Simulation summary

SiO2 (space group No. 9), (001) in-plane biaxial strain of +0.75% / non-SCC DFTB (tight binding) / strain energy: 0.338 meV atom⁻¹ / average in-plane stress (tensile positive): 0.502 GPa
Ta2WN3 (space group P3), -3% biaxial strain in the (0001) plane / PET-OMAD-S (machine-learned potential) / strain energy: 42.15 meV atom⁻¹ / average in-plane stress (tensile positive): -21.51 GPa